DFT results

monoclinic (P21/c) ZrO2, clamped to the polar phase's (001) plane at -3% biaxial strain, in its own lowest orientation by DFT (LDA) (remark: not checked against measurements) -> pseudocubic short-axis length 4.866 angstrom, middle pseudocubic lattice parameter 5.057 angstrom, pseudocubic long-axis length 5.364 angstrom
amorphous SiO2 surface bearing 4.1 OH groups per nm², bis(cyclopentadienyl)dihydridomolybdenum adsorbed on a full inhibitor layer of bis(dimethylamino)dimethylsilane (bound by SiMe2(NMe2)2 + H* → SiC4H12N* + C2H7N; 2.1 per nm²), less one molecule per cell,, surface cell area 1.45 nm², p = 10 Pa by transition-state theory on ωB97M-V//r2SCAN+rVV10 (remark: not checked against measurements; one patch of a glass that a learned potential made; the reference layer relaxed to a lower form; the slab has a lower form; with estimated vibrations) -> log10 θ_mol,eq (fractional, non-reactive) at 250 °C -5.5